Computed values

We ran r²SCAN+rVV10 on SiH₃ on an otherwise clean W(110) surface (non-dissociative adsorption, θ = 0.88 nm⁻²) (remark: this method missed its lab check; partly dissociated, with a bond stretched by over 18%) and found that its adsorption energy (negative if bound) is -4.33 eV.

When Na incorporated on the Hf sublattice (Na_Hf) in monoclinic HfO₂ (defect charge of -3) is calculated with DFT-r2SCAN (remark: such values missed their lab check), the initial-state O 1s binding-energy shift from the perfect crystal (one atom 2.2 Å from the defect's centre, the lower in value of 2 sorts there) is -1.42 eV, the initial-state O 1s binding-energy shift from the perfect crystal (one atom 2.2 Å from the defect's centre, the higher in value of 2 sorts there) is -1.35 eV, the initial-state O 1s binding-energy shift from the perfect crystal (mean over 2 atoms 2.3 Å from the defect's centre) is -1.21 eV, the initial-state O 1s binding-energy shift from the perfect crystal (mean over 2 atoms 2.4 Å from the defect's centre, the lower in value of 2 sorts there) is -1.21 eV, the initial-state O 1s binding-energy shift from the perfect crystal (one atom 2.4 Å from the defect's centre, the higher in value of 2 sorts there) is -1.02 eV and the initial-state O 1s binding-energy shift from the perfect crystal (one atom 3.6 Å from the defect's centre) is -0.61 eV.